Computed values

The recoil ejection of SiF2 from the surface of α-quartz SiO2(0001) with 9.7 geminal silanols per nm², then modified (OH replaced by F: 6.3 per nm²) (kick along the outward normal to the group SiF2 as a whole, which has 2 Si-O bonds to the surface and whose Si lies 1.28 Å below the highest atom, 1.44 nm² cell at 0 K, one trajectory after a recoil of 17.77 eV) was studied in r²SCAN molecular dynamics (remark: may be off, as the trajectory didn't conserve energy well), where its outward z-displacement of SiF2 at time 278.23 fs equals 3.51 Å and its outward z-displacement of SiF2 at time 344.23 fs equals 4.01 Å.